| Formula | Symmetry | Case | Functional | Remark | Isotropic ²⁷Al hyperfine coupling a [MHz] | Axial ²⁷Al hyperfine coupling b (A∥ = a + 2b) [MHz] |
|---|---|---|---|---|---|---|
| wurtzite AlN | P63mc | Li on Al's site next to Ti on Al's site, charge 0, spin 1/2, about Cs symmetry, nucleus: Al with 4 N at 1.87 to 1.90 Å, 1.89 Å from the atom with the most spin | DD-PBE0 on HSE06 geometries | the isotropic part lacks core polarization | -27.0 | 1.16 |
| α-Al2O3 | R-3c | C on O's site next to interstitial Cu, charge +1, spin 1, about C1 symmetry, nucleus: Al with 5 O at 1.84 to 2.10 Å and 1 C at 1.97 Å, 1.97 Å from the atom with the most spin | HSE | the isotropic part lacks core polarization | 14.7 | 3.45 |